Calculations on the reaction CoCl2* + Zn* → CoCl* + ZnCl* on Co(0001) with rev-vdW-DF2 (remark: the saddle is only one stage's, and another may be higher; DFT didn't follow the whole path; the saddle is mainly another motion than the bond's breaking) yield a Co-Cl distance in the transition state (breaking bond) of 5.01 Å, a Cl-Zn distance in the transition state (forming bond) of 2.12 Å, a magnitude of the transition state's imaginary frequency (rigid slab) of 30 cm-1, a net Bader charge on the adsorbate in the transition state of -0.18 e and a zero-point correction to the forward barrier of -0.01 eV.
With rev-vdW-DF2, we obtain for the reaction Co(tmeda)Cl* → Co(tmeda)* + Cl* on Al/Co-terminated CoAl(110) (tmeda: tetramethylethylenediamine) (remark: the program warned about an electronic state) a Co-Cl distance in the transition state (breaking bond) of 2.93 Å, a magnitude of the transition state's imaginary frequency (rigid slab) of 41 cm-1, a net Bader charge on the adsorbate in the transition state of -0.61 e and a zero-point correction to the forward barrier of -0.01 eV.